Calculated properties

r2SCAN predicts that HfZrCoNi in Amm2 has an energy of formation of -0.36 eV/atom.
r2SCAN predicts that TaNiAu in Imm2 has an elastic constant (C44) of 110 GPa, an elastic constant (C55) of 63.9 GPa and an elastic constant (C66) of 132 GPa.
r2SCAN predicts that IrPd5Zn6 in Cmmm has a mean Bader charge (Ir) of -0.85 e, a mean Bader charge (Pd) of -0.44 e and a mean Bader charge (Zn) of 0.51 e.
r2SCAN predicts that YbMnSi in Pnma has a mean interband ε2 from 800 to 2500 nm of 23.
r2SCAN gives Pt3GaB in P21/m an interband ε2 (3 eV) of 13 and an interband ε2 (5 eV) of 9.8.
r2SCAN+rVV10 predicts that Cs6BaBr8 in R-3 has an electron mass (in the ab plane) of 0.42 m_e and an electron mass (along c) of 0.41 m_e.
r2SCAN+U predicts that K2AgCoF6 in P-1 has an energy of formation of -2.38 eV/atom.
r2SCAN gives BaCa3Si10O6N12 in P1 an electron mass (at 24° from [1−10]) of 0.56 m_e, an electron mass (along [110]) of 0.79 m_e and an electron mass (normal to the ab plane) of 5.7 m_e.